Calculated properties

bare NiSi(010), in the setting Pnma, whose b is the shortest axis, Pt atom (in C2H6Pt; bonded to 2 C, and to 2 Si and 2 Ni of the surface) of reacted Pt(MeCp)Me3 (split into C2H6Pt (on Ni and Si), C6H7 (on Ni and Si) and CH3 (on Si)), coverage 0.89 per nm² by PBEsol ΔSCF on r²SCAN+rVV10 geometries (remark: its lab check passed, but had no case like this; the thin slab distorts; the surface is metastable, as it has a lower form; its calibration, in a metal, may not carry over; other products may be lower; less sure for a transition metal in a compound) -> core-level Pt 4f7/2 binding energy (from the Fermi level, calibrated to one measured line) 71.97 eV
adsorbate-free Ge(100) with buckled Ge-Ge dimers in a p(2×2) arrangement, Pt atom (in C8H13Pt; bonded to 7 C, and to Ge of the surface) of reacted Pt(MeCp)Me3 (split into C8H13Pt (on Ge) and CH3 (on Ge)), surface coverage 0.78 nm⁻² by HSE06 ΔSCF on r²SCAN+rVV10 geometries (remark: its lab check passed, but had no case like this; its calibration, in a metal, may not carry over; other products may be lower; less sure for a transition metal in a compound) -> core-level Pt 4f7/2 binding energy (from the vacuum level of the adsorbate-free surface, calibrated to one measured line) 78.00 eV
pristine Pt(111), surface Pt atom (bonded to 9 Pt, and to Cl of the adsorbate; 0.1 Å above the adsorbate-free surface's top heavy atom) beside intact adsorbed SiMe3Cl, surface coverage 0.94 nm⁻² by r²SCAN ΔSCF on r²SCAN+rVV10 geometries (remark: its lab check passed, but had no case like this; at best metastable, as a reacted form is lower) -> core-level Pt 4f7/2 binding energy (from the Fermi level, calibrated to one measured line) 70.86 eV, core-level Pt 4f7/2 binding-energy shift (relative to the substrate's own line) -0.20 eV, initial-state part of the Pt 4f7/2 shift (relative to the substrate's own line) -0.25 eV, final-state (screening) part of the Pt 4f7/2 shift (relative to the substrate's own line) 0.05 eV
clean (-111)-oriented monoclinic HfO2 surface, Pt atom (bonded to 8 C) of intact adsorbed Pt(MeCp)Me3, surface coverage 0.76 nm⁻² by PBEsol ΔSCF on r²SCAN+rVV10 geometries (remark: its lab check passed, but had no case like this; its calibration, in a metal, may not carry over; less sure for a transition metal in a compound) -> core-level Pt 4f7/2 binding energy (from the vacuum level of the adsorbate-free surface, calibrated to one measured line) 78.71 eV
pristine Rh(111), Pt atom (in C8H13Pt; bonded to 7 C) of the adsorbed product of the step Pt(MeCp)Me3 → Pt(MeCp)Me2* + Me*, surface coverage 1.01 nm⁻² by RPBE ΔSCF on r²SCAN+rVV10 geometries (remark: its lab check passed, but had no case like this; its calibration, in a metal, may not carry over; the product may have lower forms; a charge-transfer final state, so the main line may lie higher; about the mean of a spin-split line; less sure for a transition metal in a compound) -> core-level Pt 4f7/2 binding energy (from the Fermi level, calibrated to one measured line) 71.44 eV